DFT results

bare monoclinic HfO2(-111), F atom (bonded to C; one of 2 alike) of intact adsorbed CHF3, coverage 0.76 per nm² by PBEsol ΔSCF on r2SCAN+rVV10 geometries (remark: its lab check passed, but had no case like this) -> F 1s binding energy (referenced to the vacuum level of the adsorbate-free surface, calibrated to one measured line) 694.11 eV